Simulation summary

Q: What does HSE06 give for strontium bromide in P2₁/c, No. 14?
A: The calculated least direct gap is 5.70 eV.

Q: What does r²SCAN give for Cl₂·H₂O in P2₁, No. 4?
A: The net magnetic moment is 0.00 μB per atom.

Q: What does r²SCAN give for BaCe₂O₄ in Fd3̄m, No. 227?
A: The largest atomic moment is 0.93 μB, the magnetisation is 0.17 T and the lead of parallel spins over the best other order is 1 meV per magnetic atom.

Task: estimate the r²SCAN result for Ni2NbAl in Fm-3m.
Answer: mismatch between the filled Ni d states and palladium's 0.58 eV

Q: What does r²SCAN give for KCr₃V₂S₈ in C2/m, No. 12?
A: The density is 3.54 g/cm³, the energy above competing phases is 7 meV/atom, the cohesive energy is 4.36 eV/atom and the states at Fermi level is 0.07 per eV per atom.

Task: estimate the r²SCAN result for ScNi₂Si₂ in I4/mmm, No. 139.
Answer: net magnetic moment 0.00 μB per atom

Q: What does r²SCAN give for Th₂Mn₁₂P₇ in P6̄, No. 174?
A: The formation energy is -0.71 eV per atom.

Q: What does r²SCAN give for RbKFe2Se4 in C2?
A: The volume is 29.3 Å³ per atom.

Q: What does PBE give for K3BO3 in P-1?
A: The formation energy is -1.89 eV per atom.

Q: What does r2SCAN+U give for Ba₄MnTaO₈ in Cmmm, No. 65?
A: The volume is 15.9 Å³ per atom.

Q: What does r²SCAN give for Zr5HgZn4 in R-3m?
A: The bulk modulus is 115 GPa.

Q: What does r²SCAN give for ordered Na₀.₅Li₀.₅O₃ in I4̄2d, No. 122?
A: The density is 2.16 g/cm³, the energy above competing phases is 141 meV/atom and the cohesive energy is 3.03 eV/atom.